DFT results

a-InGaZnO4 at a low density of 4.75 g/cm³, O atom (bonded to 1 In and 2 Ga at 1.83 to 2.15 Å), defect-free, quenched sample 8 by HSE06 on r2SCAN geometries (remark: such values missed their lab check; a learned potential made the glass) => ¹⁷O QCC (C_Q) 5.04 MHz